First-principles data

With r2SCAN, we obtain for RhSbO₄ (I4₁md) a phonon frequency ω of the mode with the highest Raman intensity of 771 1/cm, a percent area of the most intense Raman band of 52, a scattering efficiency of the strongest Raman-active phonon of 2400 ×10⁻⁹ per cm per sr, a total Raman efficiency S_tot of 4600 ×10⁻⁹ per cm per sr and an average electronic dielectric constant of 6.71.
Calculations on La₂NiMnO₆ (P2₁/c) with r²SCAN+U and HSE06 yield a low-frequency dielectric constant of 22.9.
With r²SCAN+U, we obtain for orthorhombic CrVO₄ (Cmcm) (absolute temperature 300 K) an a-axis lattice thermal conductivity of 29 W/m-K, a lattice contribution to the b-axis thermal conductivity of 26 W/m-K and a κ_L along c of 29 W/m-K.
Calculations on Sc₂VMoO₆ (R3) with r²SCAN+U yield a constant-volume specific heat (Cv, 298 K) of 0.572 J g⁻¹ K⁻¹.